Simulation summary

| compound | symmetry | system | functional | remark | result |
|---|---|---|---|---|---|
| SnCoGe | F-43m | (110) surface, 6.2 Å film | DFT-HSE06 | doubtful: it includes the strain energy of another functional's geometry | surface energy σ 1.09 J m-2 |
| YPt2Cu2 | I4/mmm | (100) surface, 3.7 Å film | mTASK | doubtful | density of states within about 0.2 eV of the Fermi energy 0.471 states/eV per atom |
| In4NPAs2 | Pmm2 | Ge substituting for P, 1 in 4 | DFT-PBEsol | - | calculated HOMO-LUMO gap 0.000 eV |
| Al2ScN3 | #8 | C(N) center (site 2 of 6), C doping level: 16.7% | DFT-HSE06 | - | calculated HOMO-LUMO gap 0.000 eV |
| (010) Fe11Si surface | #65 | t_film = 11.8 Å | DFT-HSE06 | - | calculated band-gap energy 0.00 eV |
| Pt2Ta2Se5Te3 | #156 | Br(Se) center (site 5 of 5), 1 out of 20 | DFT (LDA) | - | density of states within about 0.4 eV of the Fermi energy 0.442 states/eV per atom |
| Na2MnSiSe4 | P-4 | - | SCAN | - | maximum site-projected spin moment 4.368 Bohr magnetons |
| Mo2NbS5Se | #8 | 2D sheet, 1-layer slab | DFT (LDA) | doubtful | work function 5.97 eV |
| Cs2Rb2HgBi2 | R-3m | - | DFT-r2SCAN | - | CBM effective mass 0.26 mₑ |
| Au2Nb3 | #139 | vanadium dopant on a Nb site (next to 2 Au and 12 Nb), 1 out of 15 | DFT-HSE06 | - | ΔE_sub 0.25 eV |
| Hf2NbVN4 | Cm | - | optPBE-vdW | - | density of states within about 0.2 eV of the Fermi energy 0.251 states/eV per atom |
| AgCsF3 | #140 | - | DFT-PBEsol | - | density of states within about 0.4 eV of the Fermi energy 0.251 states/eV per atom |
| Tl4LiF5 | #87 | Cl(F) center (2-fold site), 1 out of 15 | DFT-HSE06 | doubtful: it includes the strain energy of another functional's geometry | ΔE_sub 2.49 eV |
| Ti8N4O | #115 | C(N) center (site 2 of 3), 1 out of 8 | rMS-RPBEl | doubtful: it includes the strain energy of another functional's geometry | ΔE_sub 1.35 eV |
| (10-10) Sn6InCu3Au2 surface | #164 | t_film = 11.2 Å | DFT-PBEsol | - | work function 4.26 eV |
| GaNiFeMn | #216 | - | BEEF-vdW | - | density of states within about 0.4 eV of the Fermi energy 0.724 states/eV per atom; spin polarization near the Fermi level 54.79 %; maximum site-projected spin moment 2.828 Bohr magnetons |
| Al8PAs5Sb2 | Cm | Zn substituting for Al (site 3 of 8), 1 in 24 | DFT-PBEsol | doubtful | ΔE_sub 0.89 eV |
| Fe2TlS2 | I4/mmm | Co substituting for Fe, 1 in 10 | DFT-PBEsol | - | ΔE_sub 0.21 eV |
| IrCo3Sb4P4 | #1 | - | SCAN | doubtful: it includes the strain energy of another functional's geometry | excess enthalpy over a mechanical mixture of P21/c IrSbP and P21/c CoSbP 11.92 meV atom⁻¹ |
| HfZrNbN2 | R3m | - | PBEsol+DMFT | - | maximum PM-phase persistent d-shell moment 0.090 Bohr magnetons; maximum short-time (τ = 0) d-shell moment 1.682 Bohr magnetons |
| NbAu3 | P4/mmm | Ag substituting for Au (next to 8 Au and 4 Nb), 1 in 24 | DFT-HSE06 | - | ΔE_sub 0.42 eV |
| SmZn2Al2 | I4/mmm | neutral Al-on-Sm antisite, 25-atom cell | HISS | not the ground state | density of states within about 0.4 eV of the Fermi energy 0.319 states/eV per atom; spin polarization near the Fermi level 6.80 %; net spin magnetic moment per cell 24.08 Bohr magnetons; maximum site-projected spin moment 5.851 Bohr magnetons |
| BaNCOI | #62 | As(C) center, 1 out of 8 | r2SCAN+rVV10 | - | net spin magnetic moment per cell 1 Bohr magnetons; maximum site-projected spin moment 0.353 Bohr magnetons |
| Pt3Cu2 | P-3m1 | - | DFT-PBEsol | - | enthalpy of formation -0.10 eV atom⁻¹ |
| Ti2Sn | P63/mmc | Pd substituting for Sn, 8.33% Pd | DFT-r2SCAN | - | lattice constant a 4.715 angstrom; c-axis length 5.622 angstrom; average of the 11 shortest interatomic distances from the doping site 2.864 angstrom; lattice volume change on a per-atom basis -0.589 % |
| kotulskite (palladium monotelluride) | - | (11-20) facet, t_film = 10.4 Å | DFT-HSE06 | - | density of states within about 0.2 eV of the Fermi energy 0.415 states/eV per atom |
| Zr2Hf3Se6Te4 | #156 | vanadium dopant on a Zr site (site 1 of 2), 1 out of 6 | TASK | - | density of states within about 0.4 eV of the Fermi energy 0.154 states/eV per atom; spin polarization near the Fermi level 36.92 %; net spin magnetic moment per cell 1.732 Bohr magnetons; maximum site-projected spin moment 2.194 Bohr magnetons |
| Sn4PtS10 | P-3m1 | neutral Sn vacancy (site 1 of 2), 45-atom cell, from the pure elements | DFT-PBEsol | doubtful: it includes the strain energy of another functional's geometry | energy of formation 5.55 eV |
| ZnCuY2As2O2 | #115 | - | DFT-PBEsol | - | density of states within about 0.4 eV of the Fermi energy 0.209 states/eV per atom |
| Cu2Pd3 | #139 | - | DFT-HSE06 | - | density of states within about 0.4 eV of the Fermi energy 0.461 states/eV per atom |
| Au8Pd2Y | #12 | - | PET-OMAD-S (machine-learned potential) | - | enthalpy of formation -0.31 eV atom⁻¹ |
| SnNi5 | #155 | - | DFT-HSE06 | doubtful: the cells may be in different spin or electronic states, so their differences needn't come from the stated change | density of states within about 0.4 eV of the Fermi energy 0.423 states/eV per atom; spin polarization near the Fermi level -35.90 %; maximum site-projected spin moment 0.837 Bohr magnetons |